Computed values

PBEsol run on BN (space group F4̄3m), in tension along [100], other stresses relaxed (remark: past the first instability in r2SCAN) finished: true tensile stress at 27.5% strain = 160.4 GPa, true tensile stress at 30% strain = 168.1 GPa, true tensile stress at 32.5% strain = 174.6 GPa, true tensile stress at 35% strain = 179.8 GPa, true tensile stress at 37.5% strain = 183.6 GPa, true tensile stress at 40% strain = 186.3 GPa
PBEsol run on MoSi₂ (space group I4/mmm), C11b structure, in tension along [001], other stresses relaxed (remark: past the first instability in r2SCAN) finished: true tensile stress at 10% strain = 30.3 GPa, true tensile stress at 12.5% strain = 33.6 GPa, true tensile stress at 15% strain = 35.5 GPa, true tensile stress at 17.5% strain = 36.4 GPa, true tensile stress at 20% strain = 36.2 GPa, true tensile stress at 22.5% strain = 35.4 GPa
PBEsol run on Ru (space group P6₃/mmc), under a constant hydrostatic tension of 2 GPa, in tension along [0001], other stresses relaxed, stress and strain counted from the hydrostatic state (remark: past the first instability in r2SCAN) finished: true tensile stress at 22.5% strain = 51.9 GPa
RPBE run on Al (space group Fm3̄m), in uniaxial strain normal to (100), lateral lattice held (remark: past the first instability in r2SCAN) finished: true tensile stress at 24% strain = 11.1 GPa, true tensile stress at 27% strain = 11.5 GPa, true tensile stress at 30% strain = 11.7 GPa, true tensile stress at 33% strain = 11.8 GPa, true tensile stress at 36% strain = 11.7 GPa, true tensile stress at 39% strain = 11.5 GPa
PBEsol run on AlN (space group P63mc), ordered alloy with Sb on 1 of 8 N sites, wurtzite structure, neutral Al8N7Sb cell of symmetry P3m1, in tension along [0001], other stresses relaxed finished: true tensile stress at 1% strain = 2.98 GPa, true tensile stress at 2.5% strain = 7.29 GPa, true tensile stress at 5% strain = 13.9 GPa, true tensile stress at 7.5% strain = 19.1 GPa, true tensile stress at 8.8% strain = 20.8 GPa, true tensile stress at 10% strain = 21.8 GPa
r2SCAN run on InP (space group F-43m), under a constant hydrostatic pressure of 8 GPa, in tension along [100], other stresses relaxed, stress and strain counted from the hydrostatic state (remark: past the first instability in r2SCAN) finished: true tensile stress at 20% strain = 17.2 GPa, true tensile stress at 22.5% strain = 19.6 GPa, true tensile stress at 25% strain = 21.7 GPa, true tensile stress at 27.5% strain = 23.2 GPa, true tensile stress at 30% strain = 24.1 GPa, true tensile stress at 32.5% strain = 24.2 GPa
RPBE run on RuSi (space group Pm3̄m), in tension along [111], other stresses relaxed finished: true tensile stress at 1% strain = 1.78 GPa, true tensile stress at 2.5% strain = 4.42 GPa, true tensile stress at 5% strain = 8.34 GPa, true tensile stress at 7.5% strain = 11.6 GPa
RPBE run on GaAs (space group F-43m), under a constant hydrostatic pressure of 4 GPa, in tension along [100], other stresses relaxed, stress and strain counted from the hydrostatic state finished: true tensile stress at 15% strain = 12.6 GPa, true tensile stress at 17.5% strain = 14.4 GPa, true tensile stress at 20% strain = 15.9 GPa, true tensile stress at 22.5% strain = 17.0 GPa, true tensile stress at 25% strain = 17.8 GPa, true tensile stress at 27.5% strain = 18.4 GPa
PBEsol run on NiAl (space group Pm3̄m), under a constant hydrostatic pressure of 8 GPa, in tension along [111], other stresses relaxed, stress and strain counted from the hydrostatic state (remark: past the first instability in r2SCAN) finished: true tensile stress at 15% strain = 26.3 GPa, true tensile stress at 17.5% strain = 27.3 GPa, true tensile stress at 20% strain = 27.9 GPa, true tensile stress at 22.5% strain = 28.3 GPa, true tensile stress at 25% strain = 28.5 GPa, true tensile stress at 27.5% strain = 28.3 GPa
PBEsol run on C (space group Fd3̄m), in uniaxial strain normal to (100), lateral lattice held finished: true tensile stress at 1.2% strain = 12.7 GPa, true tensile stress at 3% strain = 30.9 GPa, true tensile stress at 6% strain = 59.4 GPa, true tensile stress at 9% strain = 85.5 GPa, true tensile stress at 12% strain = 109.3 GPa, true tensile stress at 15% strain = 131.0 GPa
PBEsol run on CdTe (space group F-43m), in tension along [100], other stresses relaxed finished: true tensile stress at 30% strain = 10.4 GPa
RPBE run on Ta (space group Im3̄m), in uniaxial strain normal to (111), lateral lattice held (remark: past the first instability in r2SCAN) finished: true tensile stress at 27% strain = 30.4 GPa, true tensile stress at 30% strain = 31.4 GPa, true tensile stress at 33% strain = 32.1 GPa, true tensile stress at 36% strain = 32.6 GPa, true tensile stress at 39% strain = 32.9 GPa, true tensile stress at 42% strain = 33.0 GPa